r2SCAN on r2SCAN+rVV10 geometries run on bare Al(111), Cl atom (bonded to Si) of intact adsorbed SiHCl3, coverage 0.91 per nm² (remark: partly dissociated, with a bond stretched by over 18%; at best metastable, as a reacted form is lower) finished: Bader charge of Cl (ground state) = -0.75 e
HSE06 hybrid DFT run on diamond-cubic Ge [Fd-3m], Bi on Ge's site next to P on Ge's site, at the measured lattice, charge +1, spin 1/2, about Cs symmetry, nucleus: Ge with 3 Ge at 2.43 Å and 1 Bi at 2.70 Å, 4.48 Å from the atom with the most spin (remark: this charge is never the stable one; rough, as it's sensitive to the k-mesh; the isotropic part lacks core polarization) finished: principal ⁷³Ge hyperfine value (smallest in size) = -0.18 MHz, principal ⁷³Ge hyperfine value (middle in size) = -0.41 MHz, principal ⁷³Ge hyperfine value (largest in size) = -10.6 MHz
HSE06 on r2SCAN geometries run on amorphous oxide with a metal composition of In:Ga:Zn = 2:1:3, Ga atom (bonded to 5 O; 3.62 Å from the defect) at an O vacancy (charge 0; the missing O was bonded to 1 In and 2 Zn; nearest metals Zn at 1.2 Å, In at 1.8 Å, Zn at 2.5 Å, Zn at 3.3 Å and Zn at 3.3 Å) (remark: such values missed their lab check; a learned potential made the glass) finished: quadrupole coupling C_Q of ⁷¹Ga = 13.6 MHz
r2SCAN + T-matrix and Boltzmann transport run on 4H-silicon carbide, substitutional Pd impurity at the Si site (Pd_Si), polytype 4H, site Si_h, q = +2, N_def = 1E20 cm^-3, carrier scattering excluded (remark: this method missed its lab check on dopants that give free carriers; the defect's scattering is probably a little low) finished: mean phonon-defect scattering rate (2 THz) = 1.2 ns⁻¹, mean phonon-defect scattering rate (3 THz) = 15 ns⁻¹, mean phonon-defect scattering rate (4 THz) = 470 ns⁻¹, mean phonon-defect scattering rate (6 THz) = 78 ns⁻¹, mean phonon-defect scattering rate (8 THz) = 70 ns⁻¹, mean phonon-defect scattering rate (12 THz) = 100 ns⁻¹
rev-vdW-DF2 run on the reaction Ru(C6H6)(chd)* → Ru(chd)* + C6H6* on Ru(10-15) precovered with 5.9 CO per nm², 1.69 nm² cell, chd: 1,3-cyclohexadiene (remark: this method missed its lab check on clean surfaces' barriers; an adsorbate's ring lies on the surface, and has nearly left its metal; the barrier may be too high, as the path starts above the reactants' lowest state) finished: activation barrier from the adsorbed reactant = 0.55 eV
BEEF-vdW on rev-vdW-DF2 geometries run on clean silver (111) surface, ordered monolayer of the alkyne C8H6 (R-C≡CH → RCC* + ½ H2, R = phenyl), grafting density 3.47 molecules/nm², 1 per simulation cell (remark: this kind of calculation missed its lab check; such changes were mostly too negative) finished: change in work function on coating = -1.00 eV
r2SCAN on r2SCAN+rVV10 geometries run on freestanding ZrO2 membrane with (001) faces and 6 cation layers, derived from the antipolar orthorhombic Pbca polymorph, indexed on a 10.1 × 5.3 × 5.1 Å cell, bare, doped with 1 La for Zr and 1 interstitial H per 53 Å² cell, dopants in the middle layers (remark: not checked against measurements; includes a rearrangement of a face) finished: solution energy (taking up hexagonal La2O3 and H2O and giving off monoclinic ZrO2) = 0.358 eV per La, magnitude of the change on doping in the vacuum-level step = 0.48 eV
r2SCAN on HSE06 geometries run on beta-gallium oxide [C2/m], pair made of an O interstitial and a substitutional Ti impurity at the Ga site (O_i–Ti_Ga), charge 0, spin 1/2, on the Ga site with 6 O at a mean 2.00 Å, about C1 symmetry, nucleus: Ga with 6 O at 1.88 to 2.14 Å, 3.35 Å from the atom with the most spin (remark: this charge is never the stable one; the isotropic part lacks core polarization; in a test radical the isotropic part was over 25% off the all-electron value) finished: isotropic ⁶⁹Ga hyperfine coupling a = -33.5 MHz, axial ⁶⁹Ga hyperfine coupling b (A∥ = a + 2b) = 1.25 MHz
HSE06 + one-dimensional multiphonon theory run on wurtzite AlN [P63mc], P on Al's site, net spin 1 μB at charge +1 and 0 μB at charge 0, in a metastable form at charge 0 (remark: one charge is never the lowest (negative U); the carrier changes its orbital on the way; one vibration describes it poorly; from an extrapolated curve; depends on where the coupling is taken; such values missed their lab check badly, and real capture can be far faster) finished: direct multiphonon capture cross-section at 300 K (hole capture at charge 0) = 1.1e-21 cm², direct multiphonon capture cross-section at 150 K (hole capture at charge 0) = 5e-22 cm², direct multiphonon capture cross-section at 450 K (hole capture at charge 0) = 3.4e-21 cm², direct multiphonon capture coefficient at 300 K (hole capture at charge 0) = 1e-14 cm³/s, activation energy of the capture cross-section near 300 K (hole capture at charge 0) = 0.06 eV
rev-vdW-DF2 run on α-Al2O3(1-102) (hydroxylated, terminal OH 4.1/nm², bridging OH 4.1/nm²), ordered monolayer of the silanetriol C12H28O3Si (O-H* + R-Si(OH)3 → O-Si(OH)2R* + H2O, R = dodecyl), grafting density 4.11 molecules/nm², 1 per simulation cell (remark: this kind of calculation missed its lab check; such tilts were far too large; the silanes aren't cross-linked; protons moved, so the layer isn't quite the equation's product) finished: tilt of the tails from the surface normal = 42 degrees
rev-vdW-DF2 run on reaction MoO2(acac)2* → MoO2(CH3C(O)CC(CH3)O)(acac)* + H* on Mo(110) precovered with 14.3 Zn per nm², 1.75 nm² cell, acac: acetylacetonate (remark: this method missed its lab check on clean surfaces' barriers) finished: activation barrier from the adsorbed reactant = 2.07 eV, energy of the transition state relative to the gas-phase reactant = 0.39 eV
r2SCAN meta-GGA run on monoclinic zirconia [P2_1/c], pair made of a missing O atom and a substitutional Ca impurity at the Zr site (v_O–Ca_Zr), charge 0, on the O site with 3 Zr at 2.05 to 2.16 Å, atom: O with 2 Zr at 1.98 to 2.08 Å and 1 Ca at 2.20 Å, 2.2 Å from the defect finished: Bader charge of O (ground state) = -1.30 e, change in the Bader charge of O (from the perfect crystal) = 0.00 e
DLPNO-CCSD(T)/CBS//B3LYP-D4 plus ωB97M-V/SMD solvation run on oxidation of the Si-Si bond of SiH(SiH3)(OH)-SiH3 (Si cluster model) by H2O2(aq) with F⁻(aq), nonconcerted oxidation, 3 additional explicit H₂O, 1 M preformed etchant complex (remark: this method missed its lab check) finished: Gibbs energy of the reactant complex relative to the separated reactants (25 °C) = 9.2 kJ/mol, Gibbs energy of the first transition state relative to the separated reactants (Si-O forms and H transfer, 25 °C) = 61.9 kJ/mol, Gibbs energy of the intermediate relative to the separated reactants (adduct, 25 °C) = 44.6 kJ/mol, Gibbs energy of the second transition state relative to the separated reactants (Si-O forms, Si-Si breaks, O-O breaks and H transfer, 25 °C) = 62.4 kJ/mol, Gibbs energy of the product complex relative to the separated reactants (25 °C) = -519.2 kJ/mol
HISS run on monoclinic HfO2 [P21/c], Ti on Hf's site next to interstitial Li, net spin 1 μB at charge 0 and 2 μB at charge -1 (remark: the host also self-traps holes; such values missed their lab check) finished: emission width at 0 K (hole capture at charge -1) = 0.58 eV
PBEsol ΔSCF on r2SCAN geometries run on sandwich of non-crystalline HfO2 between TaN(001) slabs (oxygen content raised by 4.8 atoms per nm²), O atom (bonded to 1 Ta at 2.10 Å and 3 Hf at 2.12 to 2.34 Å; 2.6 Å from the defect's centre; 2.0 Å into the amorphous HfO2 from the electrode's outer plane) at an O vacancy (2.0 Å into the amorphous HfO2 from the electrode's outer plane) in a stack (remark: atoms' shifts narrowly missed their lab check; one small model of the interface; the stack has a lower, rebuilt form; includes a wider rearrangement of the stack; atoms move off their sites) finished: core-level O 1s binding-energy shift (relative to the same atom without the defect) = 0.01 eV, initial-state part of the O 1s shift (relative to the same atom without the defect) = 0.08 eV, final-state (screening) part of the O 1s shift (relative to the same atom without the defect) = -0.07 eV
r2SCAN meta-GGA run on amorphous In-Zn mixed oxide with a molar In-to-Zn ratio of 5:1, In atom (bonded to 6 O and 1 H; to 6 O without the defect; 2.14 Å from the defect) at interstitial H (charge -1; as H on metal; nearest metals In at 1.8 Å, In at 1.9 Å, In at 2.1 Å, Zn at 3.1 Å and In at 3.4 Å) (remark: not checked against measurements; a learned potential made the glass; the structure isn't a minimum in HSE06; usually not the lowest form at this charge; without the cell's charged background, about 0.2 eV higher per unit of positive charge; with the core hole its sign may differ) finished: initial-state In 1s binding-energy shift (relative to its element's mean in the defect-free film) = 0.11 eV, initial-state In 1s binding-energy shift (relative to the same atom without the defect) = 0.25 eV
TASK on r2SCAN geometries run on InSb (F-43m) with Sn on 3.12% of the In sites (4.5×10²⁰ cm⁻³), periodic array of neutral dopants, at the undoped r2SCAN+rVV10 lattice, no spin-orbit coupling (remark: not checked against measurements) finished: band velocity relative to the undoped band's (corrected for the array's band folding, at the Fermi surface) = 1.07, spectral weight kept by the unfolded band (at the Fermi surface) = 92 %, share of the band on Sn (at the Fermi surface) = 8.1 %, share of the band on the replaced atom before doping (at the Fermi surface) = 1.5 %
DD-r2SCAN run on rhombohedral lanthanum aluminate, substitutional Cu impurity at the Al site (Cu_Al), μ_tot(q = +2) = 0 μB, μ_tot(q = +1) = 1 μB (remark: the spin is unsure; a lower electronic state was found; such barriers missed their lab check, and real ones can be far lower) finished: classical capture barrier from the configuration-coordinate curves (hole capture at charge +1) = 0.05 eV, Marcus capture barrier (hole capture at charge +1) = 0.06 eV
RPBE + harmonic transition-state theory on rescaled rev-vdW-DF2 geometries and vibrations run on in-diffusion of F at Ru/Si-terminated CsCl-structured RuSi(110), F areal density 1.4 nm⁻², initial state: most stable surface site, final state: most stable subsurface site no deeper than 2.15 Å (remark: not checked against measurements; the shallow and deep sites lie at nearly one depth; rough, as the saddle is mainly a motion of other atoms; the saddle leads to a state with a displaced host atom) finished: log10 of the rate constant in s⁻¹ (200 °C) = -45.1, log10 of the rate constant in s⁻¹ (300 °C) = -35.1, log10 of the rate constant in s⁻¹ (400 °C) = -28.1
DFT (PBEsol) run on α-cristobalite SiO2(101) surface with 4.9 single silanol groups per nm², band of the rock of CH2 bonded to C and N (mixed with the skeletal bend at CH2 bonded to two C; the 4th highest in wavenumber of 4 such; one mode per cell) at the reacting site after the step O-H* + SiMe3(NC4H8) → O-SiMe2(NC4H8)* + CH4, in-plane cell area of 1.6 nm² (remark: not checked against measurements; the product may have lower forms; rough, from few k-points) finished: infrared intensity (per cell, summed over both in-plane directions) = 7.4 km/mol
LAK on r2SCAN geometries run on amorphous Ga-Zn mixed oxide with a molar Ga-to-Zn ratio of 2:1, O atom (bonded to 2 Ga and 1 Zn; 3.75 Å from the defect) at interstitial H (charge +1; as a hydroxyl; nearest metals Ga at 2.4 Å, Zn at 2.5 Å, Ga at 2.6 Å, Ga at 3.0 Å and Ga at 3.1 Å) (remark: such values missed their lab check; a learned potential made the glass) finished: quadrupole coupling C_Q of ¹⁷O = 4.94 MHz
HSE06 ΔSCF on r2SCAN+rVV10 geometries run on (2×1)-reconstructed Si(100) surface with each dimer atom capped by one H, C atom (in C8H18N2Ni; bonded to 3 H and C; C-C 1.52 Å; one of 4 alike) of the adsorbed product of the step Si-H* + Ni(iPr-amd)2 → Si-Ni(iPr-amd)* + HiPr-amd (iPr-amd = N,N'-diisopropylacetamidinato), coverage = 0.85/nm2 (remark: its lab check passed, but had no case like this; the product may have lower forms) finished: core-level C 1s binding energy (from the vacuum level of the adsorbate-free surface, calibrated to one measured line) = 289.55 eV
r2SCAN meta-GGA run on gallium nitride (GaN) [P6_3mc], substitutional Mn on the Ga site at the (0001) extrinsic stacking fault, q = -1 finished: Bader charge of Mn (on the site nearest the fault plane) = 1.30 e, distance from Mn to its nearest atom (on the site nearest the fault plane) = 2.055 Å, Bader charge of Mn (far from the fault) = 1.31 e, distance from Mn to its nearest atom (far from the fault) = 2.064 Å
PBEsol ΔSCF on r2SCAN+rVV10 geometries run on fluorinated bixbyite Y2O3(111) surface (3.1 bridging F/nm²), O atom (in ClMoO2; bonded to Mo) of reacted MoO2Cl2 (split into ClMoO2 (on O and Y) and Cl (on Y)), coverage = 0.52/nm2 (remark: its lab check passed, but had no case like this; other products may be lower; less sure, as electrons probably drifted into a level that the hole pulls down) finished: core-level O 1s binding energy (from the vacuum level of the adsorbate-free surface, calibrated to one measured line) = 536.33 eV, core-level O 1s binding-energy shift (relative to the substrate's own line) = 2.11 eV